(101) Ir2AuSi2 surface in #139, 6.9 Å thick by optB88-vdW => E_vac − EF 4.41 eV
(101) V2Sn surface in #139, 15.2 Å thick by r2SCAN meta-GGA => E_vac − EF 3.44 eV
Ca2YZn3, (110) surface slab, thickness ≈ 8 Å, Ba substituted for the outermost Ca by MS-B86bl => E_vac − EF 2.49 eV
(110) In6HgTe4 surface in #2, 12.1 Å thick by MS-PBEl => E_vac − EF 4.29 eV
(10-10) tantalum nitride surface in #189, 16.5 Å thick by WC => E_vac − EF 4.46 eV [experimental value: TaN (phase not stated): work function = 4.3 eV (film, approximate, gate metal)]
(001) tellurium surface in #221, 6.5 Å thick by r2SCAN meta-GGA => E_vac − EF 4.88 eV [experimental value: Te (P3121): work function = 4.72 eV]
TbRh2Ge2 in I4/mmm, (100) surface, 8.2 Å film by LDA+U => E_vac − EF 4.40 eV
TiZrTaSe6 in #146, free-standing 2D crystal, 1-layer by vdW-DF-cx => E_vac − EF 5.14 eV
(101) Hf4NiAl surface in #124, 8.1 Å thick by HSE06 hybrid DFT => E_vac − EF 3.70 eV
MnCo2Se6 in #12, free-standing 2D crystal, number of layers: 2 by DFT-LDA => E_vac − EF 5.27 eV
SrGa5 in P6/mmm, (11-20) surface, 11.4 Å film by DFT (PBEsol) => E_vac − EF 3.41 eV
(100) EuIn2Ir4Ge4 surface in #121, 10.4 Å thick by HSE06 hybrid DFT => E_vac − EF 4.58 eV
(11-20) CdBiSb surface in #156, 12.8 Å thick by HSE06 hybrid DFT => E_vac − EF 4.32 eV
(11-20) RhAl3 surface in #194, 10.6 Å thick by DFT (PBEsol) => E_vac − EF 4.58 eV
(001) PtCu4 surface in #87, 5.5 Å thick by r2SCAN meta-GGA (remark: doubtful: the k-mesh, or the interpolation on it, may be too coarse) => E_vac − EF 4.92 eV
(111) Ti6Al2C surface in #225, 4.7 Å thick by DFT (PBEsol) => E_vac − EF 4.26 eV
Pt2Ni3Al5 in P2/m, (110) surface, 5.4 Å film by DFT (PBEsol) => E_vac − EF 4.45 eV
(110) Ti2MoCu surface in #123, 4.5 Å thick by HSE06 hybrid DFT => E_vac − EF 4.21 eV
(010) Zr2ZnSi surface in #38, 5.7 Å thick by r2SCAN+D3(BJ) => E_vac − EF 3.89 eV
CoPt2Ni4, (100) film, about 8 Å thick (on the ordered crystal's own axes), with Pd for the outermost Pt by r2SCAN meta-GGA => E_vac − EF 4.60 eV
VCrFe2 in F-43m, (110) surface, 4.0 Å film by DFT (PBEsol) => E_vac − EF 4.78 eV
Sc3BiTe2, (001) film, about 12 Å thick (on the ordered crystal's own axes), with Se for the outermost Te by HSE06 hybrid DFT => E_vac − EF 3.01 eV
Pd2Ni2Zn3 in R-3m, (10-11) surface, 7.0 Å film by TM => E_vac − EF 4.31 eV
(001) Au3Ag2In2 surface in #2, 19.8 Å thick by WC => E_vac − EF 3.96 eV